bare W(110), reaction [C4H10O3P]H* + Hf(MeCp)2Me(OMe) → [C4H10O3P]Hf(MeCp)2(OMe)* + CH4 (Hf(MeCp)2Me(OMe) = methoxo(methyl)bis(methylcyclopentadienyl)hafnium) at a full inhibitor layer of butylphosphonic acid (bound by BuPO3H2 → PC4H10O3* + ½ H2; 5.4 per nm²), 1.48 nm² cell, gas at 10 Pa
functional: transition-state theory on optB88-vdW//r2SCAN+rVV10
remark: not checked against measurements; from a constrained structure, not a true saddle; with estimated vibrations
Arrhenius activation energy of the reaction from the adsorbed state (250 °C): 4.99 eV
log10 of the rate constant of the reaction from the adsorbed state in s⁻¹ (250 °C): -38.3
log10 of the reaction probability per collision (250 °C): -50.3

amorphous HfO2 with 6.7 OH per nm², reaction O-H* + BuCN → O-(BuCN·H)* (BuCN = pentanenitrile), 1.19 nm² cell, gas at 10 Pa
functional: transition-state theory on r2SCAN+rVV10
remark: this method missed its lab check on sticking probabilities; one patch of a glass that a learned potential made
Arrhenius activation energy of the reaction from the adsorbed state (250 °C): 1.24 eV
log10 of the prefactor of the reaction from the adsorbed state in s⁻¹ (250 °C): 10.6
log10 of the rate constant of the reaction from the adsorbed state in s⁻¹ (250 °C): -1.4
log10 of the reverse rate constant in s⁻¹ (250 °C): 0.2
log10 of the forward rate per site in s⁻¹, ignoring the reverse reaction (250 °C): -4.4

amorphous Si3N4 surface with 4.3 NH2 nm⁻² and 4.3 NH nm⁻², reaction N-H* + MoOF4 → N-MoOF3* + HF, lateral cell area 1.16 nm², under 10 Pa of gas
functional: transition-state theory on optB88-vdW//r2SCAN+rVV10
remark: r2SCAN+rVV10 missed its lab check on sticking probabilities; an electron probably moves on adsorption; its edge-sharing tetrahedra may be unusually reactive; one patch of a glass that a learned potential made; the slab has a lower form; with estimated vibrations
Arrhenius activation energy of the reaction from the adsorbed state (250 °C): 0.74 eV
log10 of the rate constant of the reaction from the adsorbed state in s⁻¹ (250 °C): 7.0

SiOCH, modeled as methylated amorphous SiO2 with 2.8 Si-CH3 and 1.4 OH per nm², reaction C-H* + RuO4 → C-(RuO4·H)*, lateral cell area 1.45 nm², under 10 Pa of gas
functional: transition-state theory on r2SCAN+rVV10
remark: this method missed its lab check on sticking probabilities; a lower, reacted state exists; one patch of a glass that a learned potential made; the slab may have a lower form
Arrhenius activation energy of the reaction from the adsorbed state (250 °C): 1.27 eV
log10 of the prefactor of the reaction from the adsorbed state in s⁻¹ (250 °C): 11.5
log10 of the rate constant of the reaction from the adsorbed state in s⁻¹ (250 °C): -0.8
log10 of the reverse rate constant in s⁻¹ (250 °C): -6.3
log10 of the reaction probability per collision (250 °C): -11.5

clean (111) facet of Cu, reaction SiMe3Cl → C3H8ClSi* + H* (by C-H scission; SiMe3Cl = chlorotrimethylsilane), lateral cell area 0.88 nm², under 10 Pa of gas
functional: transition-state theory on optB88-vdW//r2SCAN+rVV10
remark: r2SCAN+rVV10 missed its lab check on sticking probabilities
Arrhenius activation energy of the reaction from the adsorbed state (250 °C): 1.40 eV
log10 of the rate constant of the reaction from the adsorbed state in s⁻¹ (250 °C): -1.4
log10 of the reverse rate constant in s⁻¹ (250 °C): 5.8
log10 of the reaction probability per collision (250 °C): -12.7

Si(110), with one H on each top Si atom, reaction Si-H* + MoO2Cl2 → Si-(MoO2Cl2·H)*, 1.25 nm² cell, gas at 10 Pa
functional: transition-state theory on optB88-vdW//r2SCAN+rVV10
remark: r2SCAN+rVV10 missed its lab check on sticking probabilities; with estimated vibrations
Arrhenius activation energy of the reaction from the adsorbed state (250 °C): 0.81 eV
log10 of the rate constant of the reaction from the adsorbed state in s⁻¹ (250 °C): 4.0
log10 of the reverse rate constant in s⁻¹ (250 °C): 3.4
log10 of the forward rate per site in s⁻¹, ignoring the reverse reaction (250 °C): -4.8

bare TiN(100), reaction MoCl5 → MoCl4* + Cl* at a full inhibitor layer of butanethiol (bound by BuSH → C4H9S* + ½ H2; 5.6 per nm²), 1.78 nm² cell, gas at 10 Pa
functional: transition-state theory on rev-vdW-DF2//r2SCAN+rVV10
remark: not checked against measurements; from a constrained structure, not a true saddle; other bonds change too; the adsorbed precursor is ionized, so this holds only at about one per cell; the inhibitors move aside, over an unknown barrier; the reference layer relaxed to a lower form; the top may be a constrained point on the way into the layer; with estimated vibrations
Arrhenius activation energy of the reaction from the adsorbed state (400 °C): 2.94 eV
log10 of the rate constant of the reaction from the adsorbed state in s⁻¹ (400 °C): -9.8
log10 of the forward rate per site in s⁻¹, ignoring the reverse reaction (400 °C): -17.9

amorphous Al2O3 with 7.2 OH/nm², reaction O-H* + PH3 → O-PH2* + H2, lateral cell area 1.11 nm², under 10 Pa of gas
functional: transition-state theory on optB88-vdW//r2SCAN+rVV10
remark: r2SCAN+rVV10 missed its lab check on sticking probabilities; includes a surface proton's move; one patch of a glass that a learned potential made; other bonds change too; the slab has a lower form
Arrhenius activation energy of the reaction from the adsorbed state (250 °C): 2.25 eV
log10 of the rate constant of the reaction from the adsorbed state in s⁻¹ (250 °C): -10.7

clean (0001) facet of Ru, reaction Ru(tmm)(CO)3 → C7H5O3Ru* + H* (by C-H scission; Ru(tmm)(CO)3 = tricarbonyl(trimethylenemethane)ruthenium) at a full inhibitor layer of C6H6 (bound by C6H6 → C6H6*; 2.5 per nm²), lateral cell area 1.57 nm², under 10 Pa of gas
functional: transition-state theory on rev-vdW-DF2//r2SCAN+rVV10
remark: not checked against measurements; an inhibitor lifts off the surface, over an unknown barrier; from a constrained structure, not a true saddle; includes a rearrangement of the surface; the inhibitors move aside, over an unknown barrier; the top may be a constrained point on the way into the layer; with estimated vibrations
Arrhenius activation energy of the reaction from the adsorbed state (250 °C): 1.21 eV
log10 of the rate constant of the reaction from the adsorbed state in s⁻¹ (250 °C): 0.4
log10 of the reverse rate constant in s⁻¹ (250 °C): -14.9
log10 of the reaction probability per collision (250 °C): -14.0

clean (110) facet of Mo, reaction Hf(NEtMe)4 → C12H31HfN4* + H* (by C-H scission; Hf(NEtMe)4 = tetrakis(ethylmethylamido)hafnium), lateral cell area 1.12 nm², under 10 Pa of gas
functional: transition-state theory on r2SCAN+rVV10
remark: this method missed its lab check on sticking probabilities; crowded by its periodic images
Arrhenius activation energy of the reaction from the adsorbed state (250 °C): 0.36 eV
log10 of the prefactor of the reaction from the adsorbed state in s⁻¹ (250 °C): 13.4
log10 of the rate constant of the reaction from the adsorbed state in s⁻¹ (250 °C): 9.9
log10 of the reverse rate constant in s⁻¹ (250 °C): 4.3
log10 of the reaction probability per collision (250 °C): 0.0